rVV10 run on MoNbS6W (Cm) finished: incompressibility = 57 GPa